| Formula | Space group | System | Functional | Remark | Result |
|---|---|---|---|---|---|
| monoclinic Na2Ba2B10O17(OH)2 | C2 | (10-1) slab, top layer OH (out of BOH), then O, BaBO2, B, B (out of BOH) and BO2, from the bulk band edges | r2SCAN meta-GGA | - | CBM depth below vacuum 1.0 eV |
| monoclinic Cu3PSe3S | Cm | Se monovacancy (V_{Se}), 4b lattice site, (x, y, z) = (0.14, 0.26, 0.26), growth limit where this defect forms most easily | r2SCAN with HSE06 band edges | further charges may be stable | E_f(q = 0, E_F = E_VBM) 1.15 eV |
| Hf2ZrPt4Sb4 | I-42m | Ge on Sb's site, site 4e at 0 0 0.27 | r2SCAN with HSE06 band edges | - | (0/-) defect level above the top of the valence band 0.02 eV; (0/-) defect level below the bottom of the conduction band 1.45 eV |
| ZnInVF6 | C2 | (001) surface, ending in half a plane of In over 3 F | r2SCAN+U | - | specific surface energy 0.1 J m-2 |
| Sr2GdO4 | Pbam | - | r2SCAN meta-GGA | - | V/N 16 Å^3/atom |
| SrCaCu(PO4)2 | P-1 | (010) surface, ending in O (out of SrO) over PO (out of CaPO2), O, CaO (out of CaPO2), O, Sr (out of SrO) and Cu | r2SCAN meta-GGA | - | specific surface energy 0.9 J m-2 |
| pyrite-type MgSe2 | - | substitutional Cl impurity at the Se site (Cl_{Se}), growth conditions most conducive to defect formation | r2SCAN with HSE06 band edges | further charges may be stable | defect formation energy at mid-gap 1.14 eV |
| orthorhombic FeB | Cmcm | one boron and one iron atom with their lattice sites swapped, charge: 0 | r2SCAN meta-GGA | - | defect formation energy E_form of a closely spaced antisite pair 4.44 eV |
| Ag2BeGeS4 | I-4 | Fe on Ge's site | HSE06 hybrid DFT | - | (0/-) defect level above the top of the valence band 0.49 eV; (0/-) defect level below the bottom of the conduction band 2.17 eV; (-/2-) defect level above the top of the valence band 2.09 eV; (-/2-) defect level below the bottom of the conduction band 0.57 eV |
| LaTaO4 | Cmc21 | Cl on O's site, site 4a at 0 0.09 0.58 | r2SCAN with HSE06 band edges | further charges may be stable; The perfect crystal gains by a distortion that a defect or a carrier set off in another calculation, so it is probably unstable at 0 K, and these numbers are for the undistorted form | luminescence band width at 300 K for capture of a hole by the defect with charge 0 0.60 eV |
| rhombohedral Ba3Sc4O9 | R-3m | (02-27) slab, top layer Ba (out of Ba3Sc4O9), then Ba2Sc4O9 (out of Ba3Sc4O9) and Ba3Sc4O9, from the bulk band edges | HSE06 hybrid DFT | - | CBM depth below vacuum -0.6 eV |
| rutile GeO2 | P4_2/mnm | complex formed by a substitutional Al impurity at the Ge site and a substitutional F impurity at the O site (Al_{Ge}–F_{O}) | PBE0 | - | binding energy E_b (Al_{Ge}′ + F_{O}^{•} ⇌ (Al_{Ge}-F_{O})^{×}, positive = bound) 0.69 eV |
| monoclinic Ba4InIr3O12 | C2/m | - | r2SCAN meta-GGA | - | E_f -2.0 eV atom⁻¹ |
| tetragonal Nb2OsB2 | P4/mnc | neutral B monovacancy (V_{B}), B-rich limit | r2SCAN meta-GGA | - | formation enthalpy 2.2 eV |
| Bi2Ti4O11 | C2/m | Ti vacancy, site 4i at 0.12 0 0.53 | HSE06 hybrid DFT | further charges may be stable; By its imaginary polar vibration the perfect crystal would distort at 0 K, and these numbers are for the undistorted form | (2+/+) defect level above the top of the valence band 0.99 eV; (2+/+) defect level below the bottom of the conduction band 2.53 eV; (+/0) defect level above the top of the valence band 1.02 eV; (+/0) defect level below the bottom of the conduction band 2.51 eV; (0/4-) defect level above the top of the valence band 1.24 eV; (0/4-) defect level below the bottom of the conduction band 2.28 eV |
| monoclinic TeO2 | C2/c | substitutional Cr impurity at the Te site (Cr_{Te}) | r2SCAN+rVV10 with HSE06 band edges | - | unpaired-spin count for q = +1 1; unpaired-spin count for q = 0 2; unpaired-spin count for q = -1 3; unpaired-spin count for q = -3 3 |
| Hf2GaC | P63/mmc | (10-11) surface, ending in Ga over Hf and C | r2SCAN meta-GGA | - | electron work function 3.8 eV |
| Ta6S | C2/c | (20-1) surface, ending in 2 Ta over 2 Ta and Ta | r2SCAN meta-GGA | - | azimuthally averaged tensile surface stress 1.4 N/m |
| monoclinic C12H16CaK2N12O16 | C2/m | N monovacancy (V_{N}), 4g site at (0, 0.15, 0) | r2SCAN+rVV10 with HSE06 band edges | further charges may be stable | ZPL position for electron capture by a center of charge +1 3.15 eV; lattice relaxation energy for electron capture by the +1 charge state 1.01 eV; average phonon energy for electron capture in charge state +1 163 meV; HR factor S, lower limit (e⁻ capture, charge state +1) 6.2; classical nonradiative multiphonon (NMP) barrier for electron capture in charge state +1 1.14 eV; PL band maximum ħω_max for radiative capture of a CBM electron in charge state +1 2.15 eV |
| hollandite KV4O8 | - | (100) slab, top layer half a layer of K, then O | r2SCAN meta-GGA | - | electron work function 3.7 eV |
| monoclinic MgSn2F6 | P2_1/c | (011) slab, top layer F, then F and Sn, from the bulk band edges | r2SCAN meta-GGA | - | CBM depth below vacuum 1.9 eV |
| orthorhombic BaAu2SnS4 | C222_1 | (011) slab, top layer AuS2, then 2 S, from the bulk band edges | HSE06 hybrid DFT | - | E_vac − E_VBM 5.7 eV |
| monoclinic Sr6Sc2Al4O15 | C2 | substitutional Fe impurity at the Sc site (Fe_{Sc}), growth conditions most conducive to defect formation | r2SCAN with HSE06 band edges | further charges may be stable | defect formation energy at mid-gap 0.75 eV |
| hexagonal ScAlCO | P6_3mc | substitutional Mg impurity at the Sc site (Mg_{Sc}) | r2SCAN with HSE06 band edges | - | (0/-) defect level above the top of the valence band 0.05 eV; (0/-) defect level below the bottom of the conduction band 2.12 eV |
| Al8SbAs7 | F-43m | self-trapped hole | r2SCAN meta-GGA | no self-trapped carrier was found | polaron self-trapping energy 0.00 eV |
| betaI-Li2CoSiO4 | - | (100) slab, top layer LiCoO2, then SiO, from the bulk band edges | HSE06 hybrid DFT | - | CBM depth below vacuum 1.2 eV |
| GdY15O24 | C2 | (21-1) surface, ending in 3 O over 3 O, 3 O, 3 O and 6 Y, from the bulk band edges | r2SCAN meta-GGA | - | CBM depth below vacuum 1.6 eV |
| HfZrO4 | P21/c | (010) surface, ending in 2 O over HfZr | r2SCAN meta-GGA | - | azimuthally averaged tensile surface stress 0.7 N/m |
| orthorhombic CaC2O4 | Pmna | interstitial H (H_{i}) | HSE06 hybrid DFT | - | (+/0) defect level above the top of the valence band 3.28 eV; (+/0) defect level below the bottom of the conduction band 1.65 eV; (0/-) defect level above the top of the valence band 3.34 eV; (0/-) defect level below the bottom of the conduction band 1.59 eV |
| zinc-blende BAs | F-43m | migration of the Br interstitial, charge state -1 | r2SCAN meta-GGA | - | barrier to long-range migration in three dimensions 1.01 eV |
| orthorhombic Ho2ReC2 | Pnma | neutral C monovacancy (V_{C}), 4c site (0.32, 0.25, 0.05), under C-rich conditions | r2SCAN meta-GGA | - | unrelaxed defect formation energy 1.82 eV; change in total magnetic moment excluding 4f moments 0.0 μB |
| Al4TiO8 | C2/m | (71-1) surface, ending in Al4TiO8 over Al4TiO8, from the bulk band edges | HSE06 hybrid DFT | - | E_vac − E_VBM 8.8 eV |